Computed values

When the exchange reaction Ta(CH3)3Cl2(g) + GeH4(g) → TaH(CH3)2Cl2(g) + GeH3CH3(g) is calculated with PW6B95-D3(BJ)//ωB97X-D3(BJ) (remark: not checked against measurements), the ΔrH(298 K) is 10.0 kJ/mol.
When wurtzite CdS, space group P6₃mc (No. 186), doped with I at 2.78% of the S sites (5.5×10^20 cm^-3) (ordered doping with neutral centers, lattice parameters constrained to undoped r2SCAN+rVV10 values, excluding spin-orbit coupling) is calculated with r2SCAN (remark: not checked against measurements), the impurity scattering potential for electrons (rms matrix element times cell volume) at q = 0.47 Å⁻¹ and 0.85 eV from the conduction band edge is 32 eV Å³.
When cobalt interstitial in amorphous Al2SiO5 (for q = 0, averaged over cells with only the lowest-energy site of each counted) is calculated with PBEsol on r2SCAN geometries (remark: not checked against measurements; a learned potential made the glass), the solution energy relative to bulk Co is 2.90 eV and the insertion energy relative to an isolated Co atom is -2.92 eV.
We ran r2SCAN on one H atom captured in an O vacancy in a-InSnZnO_x (In:Sn:Zn = 4:1:1) (total charge +1, r(H–Sn) = 1.93 Å, r(H–In) = 2.13 Å, r(H···O) = 2.62 Å to the nearest O) (remark: a learned potential made the glass; this method's wavenumbers just missed their lab check) and found that its top harmonic frequency among the H vibrations is 1237 cm-1 and its Bader charge of the hydrogen atom is -0.50 e.
When the band of the torsion of CH3 bonded to N (mixed with the skeletal bend at Hf bonded to three N and O; 2 modes per cell) at the reacting site after the step O-H* + Hf(NMe2)4 → O-Hf(NMe2)3* + HNMe2 on Si0.5Ge0.5(100), with OH on each dimer's Si and H on its Ge, on alternate sides of the row (1.2 nm² supercell) is calculated with PBEsol (remark: not checked against measurements; one random arrangement of the alloy; the product may have lower forms; rough, from few k-points), the IR intensity per cell summed over both in-plane directions is 16 km/mol.
We ran HSE06 on r2SCAN+rVV10 geometries on an isolated slab with 8 metal-atom layers built from bulk P42/nmc Hf0.5Zr0.5O2 in the (110) orientation (2 H2O adsorbed on each side of the slab per 26 Å² cell, Hf and Zr on alternating planes, indexed to a 3.6 × 3.6 × 5.2 Å bulk cell) (remark: not checked against measurements; the bare film is only metastable; it may have no barrier to the lower form; sensitive to the arrangement of H; only metastable) and found that its ionization energy shift with respect to the bare film (referenced to the bulk band edge, average of both faces) is -1.97 eV.
When an O atom (neighbours Ga at 1.82 Å (which has 4 O), In at 2.15 Å (6 O), In at 2.35 Å (6 O), In at 2.52 Å (7 O)) in amorphous oxide with a metal composition of In:Ga:Zn = 3:2:1 (defect-free quenched configuration #4, spectral broadening 1 eV, measured ZnO peak used as the energy calibration standard) is calculated with LAK with a full core hole on r2SCAN geometries (remark: such values missed their lab check; a learned potential made the glass), the onset energy of the oxygen K-edge NEXAFS spectrum at the 0.25 Mb level is 531.83 eV, the O K-edge XAS centroid (528–548 eV) is 538.27 eV, the 1st peak energy in O K-XANES (of 3 peaks) is 534.3 eV, the position of the 2nd of 3 oxygen K-edge absorption peaks is 538.5 eV and the oxygen K-edge NEXAFS peak position (3rd peak out of 3) is 542.4 eV.
We ran HSE06 on S at the O position next to P at the Si position in α-quartz SiO2 (#154) (most favourable atomic arrangement for each defect charge) (remark: the pair may not be bound; the supercell may bias an open shell's anisotropy; a charge isn't stable at this strain; not checked against measurements) and found that its hydrostatic strain-induced shift in formation energy for charge state q = +2 at ΔV/V = +1.5%, with EF at the valence band maximum is 16 meV and its formation energy at +2% (001) biaxial strain relative to the unstrained crystal, charge state +2, Fermi level at the valence band maximum is 84 meV.